Formula & Symmetry & System & Functional & Remark & Result \\
\hline
fluorinated monoclinic HfO2(001), with 7.6 bridging F per nm² & - & B atom (bonded to 3 F, and to O of the surface) of intact adsorbed BF3, coverage 0.95 per nm² & r2SCAN+rVV10 & one of several forms of this termination; the surface is metastable, as it has a lower form & shortest bond length B-F 1.33 Å; longest bond length B-F 1.47 Å; bond length B-O (to the surface) 1.47 Å; height above the adsorbate-free surface's top heavy atom 1.0 Å \\
amorphous multicomponent oxide with In, Ga and Zn cations in a mole ratio of 4:1:1 & - & In atom (neighbours O at 2.07, 2.14, 2.14, 2.17 and 2.26 Å; nearest metal In at 3.25 Å; 2.89 Å from the defect) at interstitial H (charge +1; as a hydroxyl; nearest metals Ga at 2.7 Å, In at 2.7 Å, In at 2.8 Å, In at 2.9 Å and In at 3.0 Å) & LAK on r2SCAN geometries & such values missed their lab check, which had only other elements; a learned potential made the glass; includes a lasting rearrangement of the glass & quadrupole coupling C_Q of ¹¹⁵In -253 MHz; field-gradient asymmetry η 0.82 \\
Mo$_2$C & #60 & Nb in solid solution, element-rich limits at μ$_i$ = μ$_i$(pure element) or where a vacancy formation energy reaches zero, other compounds neglected & optB86b-vdW on r2SCAN geometries & the same calculation in r2SCAN missed its lab check & equilibrium activation energy of diffusion by Mo vacancies, from its most stable site (Mo-rich) 5.33 eV; equilibrium activation energy of diffusion by Mo vacancies, from its most stable site (C-rich) 5.05 eV \\
gaseous WO2(OEt)2 & - & name: diethoxodioxotungsten & binary-encounter-Bethe (BEB) theory on G0W0 levels//ωB97X-D3(BJ) & not checked against measurements & peak total electron-impact ionization cross section 22.4 Å²; electron energy at the peak of the ionization cross section 84 eV \\
the reaction Ni(tmeda)Cl2* + Si* → Ni(tmeda)Cl* + SiCl* on Ni/Si-terminated NiSi(111) precovered with 2.6 Si per nm² & - & 1.54 nm² cell, tmeda: tetramethylethylenediamine & harmonic transition-state theory on RPBE//rev-vdW-DF2 & an adsorbed state may be short-lived; may be too fast, as any rise to the separated fragments isn't counted; further bonds break past the saddle & log10 of the forward rate constant in s⁻¹ (200 °C, per site at unit coverages) 6.5; log10 of the forward rate constant in s⁻¹ (300 °C, per site at unit coverages) 7.6; log10 of the forward rate constant in s⁻¹ (400 °C, per site at unit coverages) 8.4 \\
amorphous gallium-zinc oxide (2:1 Ga:Zn) & - & O atom (bonded to 3 Ga; 1.72 Å from the defect) at interstitial H (charge +1; as a hydroxyl; nearest metals Ga at 2.4 Å, Ga at 2.5 Å, Zn at 2.5 Å, Ga at 2.6 Å and Ga at 3.4 Å) & r2SCAN & such values missed their lab check; a learned potential made the glass; includes a lasting rearrangement of the glass & quadrupole coupling C_Q of ¹⁷O -4.99 MHz; field-gradient asymmetry η 0.80 \\
Zr(NEtMe)4 adsorbed on fluorinated bixbyite In2O3(111), with 3.4 bridging F per nm² & - & molecular adsorption, coverage 0.56 nm⁻² & RPBE-D3//r2SCAN+rVV10 & not checked against measurements; a bond of the surface opens & adsorption energy (negative if bound) -1.97 eV \\
periodic bulk crystal of InF$_3$ & R-3c & etch reaction InF3(s) + H2O(g) → InF2(OH)(g) + HF(g) & rev-vdW-DF2//r2SCAN+rVV10 & only r2SCAN+rVV10 has a lab check's verdict & overall reaction energy per atom removed 3.14 eV \\
the aqueous cleavage of the Si-Si bond of SiH(SiH3)2-SiH3 (a cluster model of silicon) by F⁻ & - & 4 further explicit waters, etchant at 1 mol/L, associative path & ωB97M-V/C-PCM//B3LYP-D4 & this method missed its lab check & Gibbs energy of the reactant complex relative to the separated reactants (25 °C) 32.3 kJ/mol; Gibbs energy of the first transition state relative to the separated reactants (Si-F forms, 25 °C) 61.1 kJ/mol; Gibbs energy of the first intermediate relative to the separated reactants (adduct, 25 °C) 54.0 kJ/mol; Gibbs energy of the second intermediate relative to the separated reactants (with the bond broken and a new group on the center, 25 °C) 98.2 kJ/mol; Gibbs energy of the third intermediate relative to the separated reactants (with the bond broken and a new group on the center, 25 °C) 95.6 kJ/mol; Gibbs energy of the fourth transition state relative to the separated reactants (H transfer, 25 °C) 97.0 kJ/mol \\
neutral aqueous hydrolysis of Si(OH)$_2$F–OSiH$_3$ (a cluster mimicking SiO$_2$) at the Si–O bond & - & no additional explicit waters, 1 M etchant, associative pathway & ωB97M-V/SMD//B3LYP-D4 & this method missed its lab check & electronic energy of the reactant complex relative to the separated reactants -23.7 kJ/mol; electronic energy of the first transition state relative to the separated reactants (Si-O forms) 3.2 kJ/mol; electronic energy of the intermediate relative to the separated reactants (adduct) -3.8 kJ/mol; electronic energy of the second transition state relative to the separated reactants (Si-O breaks and H transfer) 92.8 kJ/mol; electronic energy of the product complex relative to the separated reactants -2.7 kJ/mol \\
[Y(C$_2$H$_4$NO$_2$)$_2$(H$_2$O)$_4$]⁺ cation in water & - & dodecahedral, singlet, ligand bound by 2 amine N and 2 carboxyl O; ligand, in any protonation state: glycinate & ωB97M-V/SMD//B3LYP-D4 with no outer waters & - & lowest Wiberg bond order from Y to the ligand's carboxyl O 0.41; highest Wiberg bond order from Y to the ligand's carboxyl O 0.42; lowest Wiberg bond order from Y to the ligand's amine N 0.30; highest Wiberg bond order from Y to the ligand's amine N 0.31; lowest Wiberg bond order from Y to water 0.28; highest Wiberg bond order from Y to water 0.31 \\
thermal ALD of MoSi2 on Si-terminated hexagonal MoSi2(10-11) from MoCl4, then SiH3N(CH3)2 & - & doses: 10 Pa for 2 s then 100 Pa for 10 s, with 5 s purges & a mean-field microkinetic model on rev-vdW-DF2 (worse than guessing on published processes) & this model missed its lab check; some by-products' volatility is assumed; saturation is unsure, as dense layers rebuild the surface; self-limited growth, off the film's composition, with solid C favoured & net Mo growth per cycle (200 °C) 0.76 atoms/nm²; net Si growth per cycle (200 °C) 0.32 atoms/nm² \\
amorphous In-Ga-Zn oxide (In:Ga:Zn = 1:4:1) & - & Ga atom (bonded to 4 O; 3.33 Å from the defect) at an O vacancy holding one H (charge -1; as H on metal; the missing O was bonded to 2 Ga; nearest metals Ga at 1.9 Å, Ga at 2.3 Å, Zn at 2.6 Å, Ga at 2.9 Å and Zn at 3.0 Å) & LAK on r2SCAN geometries & such values missed their lab check; a learned potential made the glass; metals trap two of the electrons, and in HSE06 such forms are almost never as stable as charge +1 & quadrupole coupling C_Q of ⁷¹Ga 12.2 MHz \\
substitutional As at the Si dangling-bond site (three N neighbours) near the interface between Si$_3$N$_4$ and the polar faces of Al$_{0.25}$Ga$_{0.75}$N & - & 1.0 Å deep in a-Si$_3$N$_4$ on N-face Al$_{0.25}$Ga$_{0.75}$N (000$\bar{1}$), interface 2 & TASK & one site in one model; the same calculation in HSE06 missed its lab check & transition level above valence band of Al0.25Ga0.75N (0/-1) 3.26 eV \\
Hf$_{0.5}$Zr$_{0.5}$O$_2$:(Sc,Mo) in the polar Pca2₁ phase, on 12.5% and 6.25% of cation sites respectively & - & σ = 0, Hf$_{13}$Zr$_{13}$Sc$_4$Mo$_2$O$_{64}$ SQS (one configuration), monodomain, direction 1 = longest axis, direction 3 = +P defined from the fluorite structure & LDA & not checked against measurements & elastic constant C11 363 GPa; elastic constant C22 374 GPa; elastic constant C33 369 GPa; elastic constant C23 124 GPa; elastic constant C13 110 GPa; elastic constant C12 140 GPa \\
zinc-blende InSb & #216 & gadolinium incorporated on the indium sublattice ($\mathrm{Gd_{In}}$), optimal growth conditions for doping, Gd at -2.42 eV and In at 0 eV on a chemical-potential scale where the pure elements are 0 & r2SCAN+rVV10 with HSE06 band edges & an unsure finite-size correction; the guest's 4f shell is frozen; not checked against measurements & formation energy with Fermi level at valence band top (charge 0) 1.83 eV; formation energy with Fermi level in mid gap 1.83 eV \\
Sb$_2$Te$_3$ & - & lattice Sb atom given an initial recoil energy, tetradymite structure, recoiling atom with 6 Te bonds, 140-atom supercell, 0 K, at the r2SCAN+rVV10 lattice, PKA moving along [-0.38 -0.62 1 0.15], 31° from the nearest bond, trajectory line 1.5 Å from the Te atom 2.6 Å ahead, single trajectory, PKA energy 7.57 eV & r2SCAN molecular dynamics & - & number of atoms left out of place (interstitial, shifted or on another element's site) 1; number of atoms that took a like atom's site 0.00; final distance of the struck atom from its site 2.6 Å \\
beta-Si3N4 & P63/m & C on Si's site next to Ti on Si's site, charge -3, spin 1/2, about C1 symmetry & HSE06 & - & net spin on all the C atoms 0.00 electrons; net spin on all the N atoms 0.06 electrons; net spin on all the Si atoms 0.03 electrons; net spin on all the Ti atoms 0.91 electrons \\
WO$_3$ & #14 & rhodium incorporated on the tungsten sublattice ($\mathrm{Rh_{W}}$) & r2SCAN with HSE06 band edges & less sure for a partly filled d or f shell; a charge may not be stable; the host's gap is unsure & transition level above valence band (-1/-2) 1.89 eV; transition level below conduction band (-1/-2) 1.22 eV; transition level above valence band (-2/-3) 1.93 eV; transition level below conduction band (-2/-3) 1.18 eV \\
elementary step cyclo[CCH$_2$CH$_2$CHCHCH$_2$CH$_2$CH]* → cyclo[CCH$_2$CH$_2$CHCHCH$_2$CHCH]* + H* on the Rh(100) surface & - & - & r2SCAN+rVV10//rev-vdW-DF2 & not checked against measurements & reaction energy (each species adsorbed separately) -0.67 eV \\
aqueous cleavage of the Si-O bond of Si(CH=CH2)(CH3)2-OSiH3 (a cluster model of a silylated oxide or low-k film) by HF & - & with 3 extra explicit water molecules and 1 M etchant, via an associative route & LC-ωPBE-D3(BJ)/SMD//B3LYP-D4 & this method missed its lab check; in ωB97M-V/SMD it lies below a neighboring minimum, so is no barrier from that side & Gibbs energy of the second transition state relative to the separated reactants (Si-O breaks and 2 H transfers, 25 °C) 96.4 kJ/mol \\
a free-standing (010) film of 6 cation layers cut from antipolar orthorhombic (Pbca) Hf0.5Zr0.5O2 & - & indexed on a 10.0 × 5.2 × 5.1 Å cell, Hf and Zr in alternate planes, with 2 HF taken up on each face per 51 Å² cell & r2SCAN+rVV10 & not checked against measurements; sensitive to the arrangement of H & spacing between cation layers 1 and 2 (counted from the face with the higher vacuum level) 2.586 Å; spacing between cation layers 2 and 3 (counted from the face with the higher vacuum level) 2.629 Å; spacing between cation layers 3 and 4 (counted from the face with the higher vacuum level) 2.614 Å; spacing between cation layers 4 and 5 (counted from the face with the higher vacuum level) 2.627 Å; spacing between cation layers 5 and 6 (counted from the face with the higher vacuum level) 2.589 Å \\
C & #227 & native carbon interstitial paired with tin at a substitutional site ($\mathrm{C_{i}}$–$\mathrm{Sn_{C}}$), charge -1, Cs symmetry, local vibrational mode: the highest of 5 found about its light atoms, mainly a stretch of C-C & HSE06 at r2SCAN's lattice & the defect has a further local mode, which wasn't calculated & harmonic wavenumber 1870 cm-1 \\
clean (110) surface of GaAs & - & Zr atom (bonded to 3 N and 5 C, and to As of the surface) of intact adsorbed ZrCp(NMe2)3, surface coverage 0.74 nm⁻² & PBEsol ΔSCF on r2SCAN+rVV10 geometries & not checked against measurements; less sure for a transition metal in a compound & core-level Zr 3d5/2 binding-energy shift (relative to Zr bonded to 3 N and 5 C in gaseous ZrCp(NMe2)3) 0.38 eV \\
third transition state (TS3) in the mechanism by which HF breaks the Ti–O bond of Ti(OH)$_3$-OTi(OH)$_3$ (a cluster representing TiO$_2$) in water & - & no further explicit waters, etchant at 1 mol/L, a path on which the metal first binds the new group; at this point: Ti-O breaks & ωB97M-V/SMD//B3LYP-D4 & - & Ti-O Wiberg bond order (bond to the leaving group) 0.06; intrinsic atomic orbital charge on the central Ti 1.57 e; intrinsic atomic orbital charge on the leaving O -0.77 e \\
In & #139 & body-centered tetragonal, relaxed shear in the (011)[100] system & PBEsol & not checked against measurements; in r2SCAN the structure is unstable, or nearly so, even before it's strained; so low a stress is rough, and there may be a later peak; the functionals may not fail in the same way; earlier instabilities weren't tested; the crystal gives way abruptly & engineering shear strain at the peak stress 3.5 % \\
the second transition state in the aqueous cleavage of the Si-C bond of SiF3-C2H5 (a cluster model of a low-k film, as made or after a plasma) by water & - & 3 further explicit waters, in pure water, associative path; at this point: Si-C breaks and 2 H transfers & B3LYP-D4/C-PCM & - & Si-C distance (bond to the leaving group) 2.048 Å; magnitude of the imaginary frequency 1283 cm-1 \\
AlN & #186 & As replacing N at a screw-type threading dislocation with a c-type Burgers vector, Burgers vector b = [0001], ξ ∥ [0001], most stable core structure found, defect spacing of 10.0 Å along the dislocation line & HSE06 on r2SCAN geometries & the same calculation in r2SCAN missed its lab check in Si; the core shifts or is rebuilt, so it depends on the defects' spacing & binding energy to the dislocation (positive if they attract, charge 0) 5.27 eV; binding energy to the dislocation (positive if they attract, charge +2) 8.23 eV \\
amorphous In-Ga oxide (In:Ga = 1:5) & - & O atom (bonded to 3 Ga at 1.88 to 1.98 Å), defect-free, quenched sample 7 & r2SCAN & such values missed their lab check; a learned potential made the glass & quadrupole coupling C_Q of ¹⁷O 4.03 MHz; field-gradient asymmetry η 0.60 \\
Si(100)-p(2×2) + 6.8 HBr/nm², adsorbed on the bare buckled-dimer surface & - & periodic surface cell, 1.18 nm² in area & r2SCAN+rVV10 & a rebuilt layer, which a real surface needn't reach & mean Bader charge before the modification (lifted surface Si bonded to 3 Br of the added atoms) -0.35 e; mean Bader charge after the modification (lifted surface Si bonded to 3 Br of the added atoms) 1.76 e \\
SiH$_3$N(CH$_3$)$_2$* → N(CH$_3$)$_2$* + SiH$_3$* on Si/Mo$_3$Si(110) (Si-terminated substrate, 8.9 added Si/nm²) & - & slab area 1.35 × 10⁻¹⁴ cm² per cell & RPBE//rev-vdW-DF2 & it binds differently on the clean surface & energy of the transition state less that on the clean surface, both relative to the gas -0.13 eV \\
RuAl & #221 & antimony diffusion via vacancies, on the Al sublattice, in a pair with one Al vacancy & optB86b-vdW on r2SCAN geometries & not checked against measurements; a structure wasn't relaxed in its final electronic state; activation energies built on it missed their lab check & migration barrier (in all three dimensions) 3.18 eV; top of the highest hop in which the guest moves (above the lowest guest-vacancy pair) 3.18 eV \\